Calculated properties

According to r2SCAN on HSE06 geometries, Se on N's site in β-Si3N4 [P63/m] (charge -2, spin 1/2, on the N site with 3 Si at a mean 1.74 Å, about C1 symmetry, nucleus: Si with 3 N at 1.78 to 1.85 Å and 1 Si at 2.45 Å, 3.03 Å from the atom with the most spin) (remark: this charge is never the stable one) has a spin density integrated over the atom's Voronoi cell of 0.089 electrons.
At the HSE06+D3(BJ)//r2SCAN+rVV10 level, a single Fe adatom on bare α-quartz SiO2(0001), closed by siloxane bridges (remark: the same calculation in r2SCAN+rVV10 missed its lab check on metal adatoms) shows an energy of adsorption from the free atom (negative for stable adsorption) of -0.153 eV.
According to PBEsol on HSE06 geometries, antisite nitrogen on the gallium sublattice in wurtzite gallium nitride [No. 186] (charge -2, spin 1, about C1 symmetry, nucleus: Ga with 4 N at 1.91 to 1.95 Å, 4.51 Å from the atom with the most spin) (remark: the state is in doubt; the ground state is unsure) has a C$_Q$(⁶⁹Ga) of 8.08 MHz and a spin density integrated over the atom's Voronoi cell of 0.004 electrons.
According to r2SCAN, amorphous gallium zinc oxide (1:1 Ga:Zn) with one O replaced by F (site: O, original coordination: 2 Ga (1.86, 1.87 Å) + 1 Zn (1.93 Å), Fermi level: CBM, reference states: ½F$_2$ and ½O$_2$) (remark: a learned potential made the glass; not checked against measurements; one site in one model; includes a lasting rearrangement of the glass) has a defect formation energy E^f[X^q] for q = -1 of -0.10 eV.
According to rev-vdW-DF2, Rh(CH$_2$CHCH$_2$)(CO)$_2$* dissociation to Rh(CH$_2$CHCH)(CO)$_2$* + H* at the (100) surface of rhodium (remark: this method missed its lab check; it probably has a faster way to split) has a forward barrier E$_a$,fwd, referenced to the adsorbed reactant of 0.33 eV and an energy of the activated complex relative to the reactant in the gas phase of -3.40 eV.
At the optB88-vdW//rev-vdW-DF2 level, the decomposition of surface-bound Al(CH$_3$)$_2$Cl to surface-bound Al(CH$_3$)Cl and CH$_3$ on aluminum-terminated NiAl(100) (remark: the same calculation in rev-vdW-DF2 missed its lab check; it probably has a faster way to split; the top lies below the separated reactants or products) shows a forward barrier E$_a$,fwd, referenced to the adsorbed reactant of -0.01 eV and an energy of the activated complex relative to the reactant in the gas phase of -2.02 eV.
According to optB86b-vdW, the HfSe$_2$(1L)/In$_2$Te$_3$(1L) stack (polar In$_2$Te$_3$, α-In$_2$Se$_3$ prototype) (30°-twisted 2×2-on-√3×√3 heterostructure, misfit strain in the polar layer, its tetrahedral side in contact, its dipole directed toward HfSe$_2$) (remark: not checked against measurements; rough, as the gap is nearly or fully closed) has a vacuum-to-vacuum electrostatic potential step (top minus bottom) of 0.395 V.
According to r2SCAN, the polar Pca2₁ phase of Hf$_{0.5}$Zr$_{0.5}$O$_2$ with 12.5 cat.% Ga and compensating vacancies on 3.12% of O sites (uniform cation-plane-crossing switching path through Pbcm (oxygen crosses), (001) film, ε$_{biax}$ = -2%, one quasirandom Hf$_{14}$Zr$_{14}$Ga$_4$O$_{62}$ cell) (remark: the same calculation in r2SCAN+rVV10 missed its lab check; includes an atom's hop to another site; real films switch at far lower fields) has a forward intrinsic coercive field (maximum-slope estimate from the switching path) of 14.8 MV/cm and an intrinsic coercive field from the maximum slope of the switching path, backward of 12.2 MV/cm.
According to r2SCAN with semicore states, an O atom (bonded to 1 In and 2 Ga at 1.85 to 2.08 Å) in amorphous In-Ga oxide (In:Ga = 2:1) (defect-free, quenched sample 5) (remark: such values missed their lab check; a learned potential made the glass) has an electric quadrupole coupling constant C_Q of the O-17 nucleus of 4.41 MHz.
At the DD-PBE0 on HSE06 geometries level, B on Al's site next to a vacancy of N in wurtzite AlN [P63mc] (charge 0, spin 1/2, about Cs symmetry, nucleus: Al with 4 N at 1.88 to 1.91 Å, 2.87 Å from the atom with the most spin, mean of 2 alike, the higher in isotropic coupling's size of 2 such) (remark: the isotropic part lacks core polarization) shows an isotropic hyperfine parameter a for ²⁷Al of 39.1 MHz and a ²⁷Al dipolar hyperfine coupling b (A$_∥$ = a$_{iso}$ + 2b) of 2.08 MHz.
At the HSE06 level, a germanium-on-lanthanum substitution complexed with a silicon-on-lanthanum substitution in hexagonal lanthanum oxide [No. 164] (charge +1, spin 1/2, about C1 symmetry, nucleus: O with 1 Ge at 1.87 Å and 5 La at 2.76 to 3.01 Å, 1.87 Å from the atom with the most spin) (remark: this charge is never the stable one) shows an isotropic hyperfine interaction with the oxygen-17 nucleus of -47.1 MHz, a uniaxial hyperfine constant b of the oxygen-17 nucleus (A∥ = a + 2b) of -22.2 MHz, a ¹⁷O quadrupolar coupling constant C$_Q$ of -4.61 MHz, an asymmetry parameter η of 0.01, a spin density integrated over the atom's Voronoi cell of 0.135 electrons and a s-orbital spin population in the atom's PAW sphere of 0.006 electrons.
According to rev-vdW-DF2, the reaction Ti(CH3)Cl3* + SiCl3* → Ti(CH3)Cl2* + SiCl4* on Si/Ti-terminated C54-TiSi2(131) (axes a < b < c) (remark: the saddle has no imaginary mode on a rigid slab) has a d$_{TS}$(Ti-Cl), breaking bond of 3.81 Å, a r(Cl···Si) of the newly forming bond in the transition structure of 2.40 Å, a net Bader charge of the adsorbate at the transition state of -1.08 e and a zero-point energy contribution to the forward activation barrier of -0.05 eV.
At the PBEsol level, cubic Ni (nickel) [No. 225] (stretched along [211], otherwise unconstrained) (remark: past the first instability in PBEsol) shows an ε$_{trans}$ along [01$\bar{1}$] at ε$_{axial}$ = +10% of -2.3 %, an ε$_{trans}$ along [01$\bar{1}$] at ε$_{axial}$ = +12.5% of -2.7 %, an ε$_{trans}$ along [01$\bar{1}$] at ε$_{axial}$ = +15% of -3.0 %, an ε$_{trans}$ along [01$\bar{1}$] at ε$_{axial}$ = +17.5% of -3.3 %, an ε$_{trans}$ along [01$\bar{1}$] at ε$_{axial}$ = +20% of -3.5 % and an ε$_{trans}$ along [01$\bar{1}$] at ε$_{axial}$ = +22.5% of -3.8 %.
At the HSE06 on r2SCAN geometries level, a metal with a share of the trapped electrons at an O vacancy (charge 0) in amorphous Ga-Zn-O with Ga:Zn = 2:1 (remark: such values missed their lab check; a learned potential made the glass; some sites include a lasting rearrangement of the glass) shows a largest absolute ⁷¹Ga NQCC (C_Q) across 52 sites where that atom is Ga of 41.1 MHz, a 1σ scatter in the magnitude of C_Q(⁷¹Ga) over 52 sites occupied by Ga of 7.0 MHz, a mean magnitude of the ⁷¹Ga quadrupole coupling constant C_Q over the 46 sites bonded to 3 O of 23.1 MHz and a mean magnitude of the ⁷¹Ga quadrupole coupling constant C_Q over the 6 sites bonded to 4 O of 18.0 MHz.
According to r2SCAN+rVV10 on rescaled PBEsol geometries, the A-type step on the (111) surface of CoSi$_2$ (cobalt disilicide) (fluorite structure, unreconstructed, single-layer step) (remark: this method missed its lab check) has a step-edge energy per unit length normalised by that of the close-packed B-type edge (triangular microfacet) of 1.27 and an E$_{step}$ per unit length (extrapolated to L → ∞ from terrace widths L = 5.4–15.2 Å) of 221.6 meV/Å.
According to rev-vdW-DF2, the band of the symmetric Mo-S stretch of SH bonded to three Mo (one mode per cell) at the reacting site after the step H2S → SH* + H* (H2S dissociates at a bond to H) on Mo(110), with half a layer of O in threefold hollows (2×1) (1.1 nm² cell) (remark: the product may have lower forms) has a d$_{avg}$ of the bonds involved in the stretching mode of 2.507 Å.
At the LC-ωPBE level, a Si dangling bond (backed by three Si, a centre of the Pb family) near the interface of Si(110)/SiO$_2$ system (0.9 Å into the Si from interface 1, total charge 0, reaction: Si• + HCl → Si-Cl + H) (remark: one path at one site in one model; not checked against measurements) shows a reaction energy referenced to isolated reactants, with the products fully separated of 0.69 eV.
According to harmonic transition-state theory on r2SCAN+rVV10//rev-vdW-DF2, the decomposition of surface-bound CH$_3$CH$_2$OH to surface-bound CH$_3$CHOH and H on Ru(0001) with 5.9 coadsorbed Cl atoms per nm² (slab cell with a surface area of 1.02 nm²) (remark: the same calculation in rev-vdW-DF2 missed its lab check on clean surfaces' barriers) has a log10 of the forward rate constant in s⁻¹ at 200 °C of 3.4, a log10 of the forward rate constant in s⁻¹ at 300 °C of 4.8, a log10 of the forward rate constant in s⁻¹ at 400 °C of 5.9 and a log10 k$_b$ (s⁻¹ per site, unit coverages) at 300 °C of 7.6.
According to HSE06 (relaxed in HSE06), a single N$_2$ molecule in an interstitial position in amorphous 1:3 In-Zn oxide (at a site beside a void where it rests at charge 0 as an N2 molecule, with N bonded to In at 2.47 Å, and N bonded to Zn at 2.18 Å, Fermi level at the conduction band minimum, against N2 gas) (remark: a learned potential made the glass; not checked against measurements; without dispersion; one site in one model; includes a lasting rearrangement of the glass) has a defect formation energy E^f[X^q] for q = 0 of 1.88 eV.
According to PBEsol, Cl substituting for Si at the coincidence interface of C54 TiSi2(001) with N-terminated wurtzite AlN(000-1) (one solute atom per 0.79 nm², matched at 4:9 surface cells, rotated by 0.1°, AlN strained by 2.5% and 1.9%, with a the shortest axis and c the longest) (remark: the same calculation in r2SCAN missed its lab check; an idealized interface, with no sites tried inside the AlN; may depend strongly on the coverage; the conductor would break within itself first; the fracture surfaces are metastable) has an effect of solute on work of separation, per solute atom, Rice-Wang (positive = cohesion-enhancing, negative = embrittling), TiSi$_2$-side fracture surface carrying the solute of -2.83 eV.
At the HSE06 on r2SCAN+rVV10 geometries level, non-polar orthorhombic (Pbcn) HfO2 with Al on 6.25% of the cation sites and W on 3.12% of the cation sites (stress-free, one quasi-random Hf29Al2WO64 cell) (remark: not checked against measurements) shows a highest occupied electronic level measured from that of the polar Pca2_1 structure, with energies lined up at the anions of -0.27 eV and a conduction band minimum relative to that of the polar Pca21 phase (aligned at the anions) of 0.05 eV.
At the r2SCAN + harmonic transition-state theory level, a near-interface As dangling bond with two As-Ga back bonds in Al$_2$O$_3$/As-terminated GaAs(001) (0.7 Å into the GaAs from interface 1, the upper As-terminated (001) face of GaAs against Al2O3, total charge +1, reaction: As-H → bare As + H in a nearby bond) (remark: one path at one site in one model; a route with other bond changes is lower; the bonds that change differ from those named; only H's modes are counted; no tunnelling; not checked against measurements) shows a deuterium kinetic isotope effect (k$_H$/k$_D$) on the forward rate constant at 125 °C of 2.7, a deuterium kinetic isotope effect (k$_H$/k$_D$) on the forward rate constant at 400 °C of 1.9, a H/D KIE for the reverse step at 125 °C of 2.5 and a H/D KIE for the reverse step at 400 °C of 1.8.
At the r2SCAN level, a Ga atom (bonded to 5 O; 3.92 Å from the defect) at an O vacancy holding two H (charge +2; as one H on metal and a hydroxyl; the missing O was bonded to 3 Ga; nearest metals Ga at 1.9 Å, Ga at 2.0 Å, Ga at 2.1 Å, Zn at 3.0 Å and Ga at 3.1 Å) in amorphous Ga-Zn-O with Ga:Zn = 5:1 (remark: not checked against measurements; a learned potential made the glass; without the cell's charged background, about 0.2 eV higher per unit of positive charge; with the core hole its sign may differ) shows an initial-state ΔBE(Ga 1s) vs. the Ga mean in the defect-free film of -0.27 eV and a defect-induced initial-state shift in the Ga 1s binding energy of the same atom of 0.08 eV.
According to r2SCAN+rVV10, initially bare α-Al2O3(1-102), after replacing 4.1 O per nm² by S (1.22 nm² slab cell) (remark: from a provisional projection) has a mean ICOHP for S-Al pairs where the added S binds to 2 Al of -5.97 eV and a mean sulfur–aluminum bond order (ICOBI) for added sulfur bound to 2 Al of 0.77.